DFT results

Pb₂SnSTe₂ (space group P3̄m1, #164) by r2SCAN => density 7.290 g/cm³, mean distance to the nearest neighbour 3.099 Å, lattice constant a 4.453 Å, lattice constant c 10.88 Å, mean distance from the Sn site to its 6 nearest neighbours 3.170 Å
CuInSe2 (space group P-4m2) by PBEsol => theoretical band gap 0.0 eV; vs experiment: CuInSe2 (I-42d): band gap = 1.0 eV
Y₃LuB₄ (space group Cm, #8) by r2SCAN+D3(BJ) => formation energy -0.5 eV per atom
manganese disilicide (MnSi₂) (space group P6₄22, #181), lattice fixed to that of VSi₂ by HSE06 => density of states within about 0.2 eV of the Fermi level 0.273 states/eV per atom, spin polarisation near the Fermi level 19.64 %, largest spin moment on one atom 3.094 μB
Zr₂Cu₃Ga (space group R3̄m, #166) by r2SCAN => density of states within about 0.2 eV of the Fermi level 0.628 states/eV per atom, spin polarisation near the Fermi level 7.19 %
Fe₅Ni (space group P4/mmm, #123), +1.5% uniaxial strain parallel to [001] by PET-OMat-S (machine-learned potential) (remark: not the ground state; without LO-TO splitting) => highest zone-center phonon 299 cm⁻¹
ordered Ga₀.₅Al₀.₅Sb (space group R3m, #160), 1 GPa by HSE06 => theoretical band gap 1.1 eV
HfSeTe (space group P3m1, #156), +3.6% uniaxial strain parallel to [112̄0] by HSE06+D3(BJ) => volume 26 Å³ per atom